DFT results

baddeleyite-type hafnium oxide, nearest-neighbor Sc<sub>Hf</sub>–Si<sub>Hf</sub> pair, q = 0, S = 1/2, approximately C1 symmetry; PBEsol on HSE06 geometries (remark: a lower, rearranged state exists); N↑ − N↓ summed over all Hf atoms -0.01 electrons; N↑ − N↓ summed over all O atoms 1.01 electrons; N↑ − N↓ summed over all Sc atoms 0.00 electrons; N↑ − N↓ summed over all Si atoms 0.00 electrons
HfSiO4 [I41/amd], P on Si's site next to Y on Hf's site, charge +1, spin 1/2, about Cs symmetry; PBEsol on HSE06 geometries; N↑ − N↓ summed over all Hf atoms -0.02 electrons; N↑ − N↓ summed over all O atoms 1.04 electrons; N↑ − N↓ summed over all P atoms 0.00 electrons; N↑ − N↓ summed over all Si atoms -0.02 electrons; N↑ − N↓ summed over all Y atoms 0.00 electrons
alpha-quartz SiO2 [P3221], Hf on Si's site next to interstitial O, charge +2, spin 1, about C1 symmetry; HSE; N↑ − N↓ summed over all Hf atoms 0.00 electrons; N↑ − N↓ summed over all O atoms 1.98 electrons; N↑ − N↓ summed over all Si atoms 0.02 electrons
HfZrO4 [Pc], Sc on Hf's site next to a vacancy of O, polar orthorhombic phase, Hf and Zr in alternate (001) planes, charge +2, spin 1/2, on the O site with 2 Hf and 1 Zr at a mean 2.11 Å, about C1 symmetry; PBEsol on HSE06 geometries; N↑ − N↓ summed over all Hf atoms -0.01 electrons; N↑ − N↓ summed over all O atoms 1.04 electrons; N↑ − N↓ summed over all Sc atoms -0.01 electrons; N↑ − N↓ summed over all Zr atoms -0.02 electrons